Simulation summary

compound	symmetry	theory	computed energy gap [eV]
CrSb3(PO4)6	No. 146	r2SCAN+U	2.78